{"compound": "bare 4H-SiC(11-20)", "system": "etch step CF3I(g) → CF2 (near the surface, with no covalent bond to it) + F (on 1 Si) + I (on 1 C and 1 Si) (CF3I breaking its C-I bond), 1.07 nm² cell", "method": "r²SCAN+rVV10", "r(I-C) at the TS, bond broken [Å]": 2.39, "ν_imag of the transition state (lower bound) [cm⁻¹]": 212}